First-principles data

r2SCAN+rVV10 predicts that a free-standing (01-12) film of 7 cation layers cut from α (corundum, R-3c) Al2O3 (indexed on a 4.8 × 4.8 × 13.0 Å cell, bare) (remark: not checked against measurements) has a tensile surface stress along the 4.75 Å in-plane lattice vector (compression negative) of -1.24 N/m, a surface stress perpendicular to the 4.75 Å cell edge (tensile positive) of 0.86 N/m and an unsigned shear surface stress along the cell's 4.75 Å side of 0.58 N/m.